Computed values

With vdW-DF2, we obtain for Mo(110) with adsorbed MoF6 and no other surface species or termination layer (undissociated, 0.89 molecules/nm²) (remark: at best metastable, as a reacted form is lower in r2SCAN+rVV10) a shortest bond from adsorbate F to surface Mo of 2.08 Å.

Calculations on Mo(NH)F6 bound to the (001) face of β-Mo2N terminated by both molybdenum and nitrogen with rev-vdW-DF2 (remark: some starts fell apart, so it may be short-lived) yield a shortest bond from adsorbate F to surface Mo of 2.00 Å, a shortest bond from adsorbate N to surface Mo of 2.02 Å, a longest Mo-F bond length within the adsorbate of 2.21 Å, a Mo-N bond length within the adsorbate of 1.99 Å and a N-H bond length within the adsorbate of 1.03 Å.